First-principles data

## orthorhombic HoCrO₃
r2SCAN+U results
r.m.s. amplitude of vibration of oxygen parallel to the a axis at 298 K: 0.068 Å
root mean square displacement (RMSD) of O along the crystallographic b axis at 298 K: 0.072 Å
rms displacement of O along c at 298 K: 0.070 Å

## WO₃ (No. 57), O 1s XPS peak
HSE results
core-level binding energy referenced to the VBM: 526.97 eV

## ScNbIr₂Sb₂ (No. 31), holes
r2SCAN + SOC results
remark: The undoped crystal's own electrons and holes change the coefficient by 10 μV/K or more up to 10¹⁸ per cm³ at 600 K and up to 10¹⁹ at 900 K, and the second set's often at heavier doping and lower temperature too. Those values, of which some even have their sign reversed, hang on the gap, and on giving electrons and holes the same relaxation time. HSE06 gives these bands a gap of 0.94 eV
thermopower S with 1e+18 carriers/cm³ at 600 K: 392 uV/K
thermopower S with 1e+19 carriers/cm³ at 600 K: 380 uV/K
thermopower S with 1e+20 carriers/cm³ at 600 K: 190 uV/K
thermopower S with 1e+21 carriers/cm³ at 600 K: 56 uV/K

## CuAl₅Te₈ (No. 5)
r2SCAN+rVV10 and r2SCAN results
remark: signs depend on the cell's orientation
d34: 1.2 pC/N
d36: 0.5 pC/N

## LiHgPO4 (P-421m), at 600 K
r2SCAN+rVV10 results
phononic part of the thermal conductivity: 2.2 W/m-K
k_L (no isotope scattering): 2.2 W/m-K
lattice thermal conductivity κ_L for 100 nm grains: 1.9 W/m-K
lattice thermal diffusivity: 0.73 mm²/s
constant-volume heat capacity: 3.03 MJ/(m³ K)
heat-capacity-weighted anharmonic linewidth-to-frequency ratio in percent: 6.0

## HgZnS2 (Pna21), at 300 K
r²SCAN results
frequency ω at which the normalized cumulative κ_L of 100 nm grains reaches 50%: 44 cm-1
frequency ω at which the normalized cumulative κ_L of 100 nm grains reaches 90%: 121 cm-1

## Ca3Al2N4 (Pnna), at 600 K
r²SCAN results
phononic part of the thermal conductivity: 2.7 W/m-K
k_L (no isotope scattering): 2.7 W/m-K
lattice thermal conductivity κ_L for 100 nm grains: 2.5 W/m-K
lattice thermal diffusivity: 0.97 mm²/s
constant-volume heat capacity: 2.77 MJ/(m³ K)
heat-capacity-weighted anharmonic linewidth-to-frequency ratio in percent: 4.2

## Cu₂InCrO₄ (No. 164), at 600 K
r2SCAN+U results
phononic part of the thermal conductivity: 14 W/m-K
k_L (no isotope scattering): 14 W/m-K
lattice thermal conductivity κ_L for 100 nm grains: 8.0 W/m-K
lattice thermal diffusivity: 4.3 mm²/s
constant-volume heat capacity: 3.14 MJ/(m³ K)
heat-capacity-weighted anharmonic linewidth-to-frequency ratio in percent: 2.8

## Ca₂NiPtO₆ (No. 14), at 300 K
r2SCAN+U results
frequency ω at which the normalized cumulative κ_L of 100 nm grains reaches 50%: 75 cm-1
frequency ω at which the normalized cumulative κ_L of 100 nm grains reaches 90%: 209 cm-1

## WGe2 (I4/mmm)
r²SCAN results
maximum phonon wavenumber: 279 cm-1
DOS-weighted average phonon frequency ω_av: 175 cm-1
equivalent Debye temperature for the first phonon frequency moment: 335 K
largest phonon band gap: 0 cm-1
zero-point energy (ZPE): 32.5 meV atom⁻¹
specific heat capacity at constant volume c_V (T = 298 K): 0.213 J/(g K)

## quartz-type BPO4 (P3121), holes
r2SCAN + SOC results
thermopower S with 1e+18 carriers/cm³ at 600 K: 839 uV/K
thermopower S with 1e+19 carriers/cm³ at 600 K: 640 uV/K
thermopower S with 1e+20 carriers/cm³ at 600 K: 442 uV/K
thermopower S with 1e+21 carriers/cm³ at 600 K: 246 uV/K

## Pb₂HgO₂I₂ (No. 12), at 300 K
r2SCAN+rVV10 results
κ_L along a: 1.9 W/m-K
lattice thermal conductivity κ_l in the b direction: 1.6 W/m-K
lattice part of the thermal conductivity along c: 1.0 W/m-K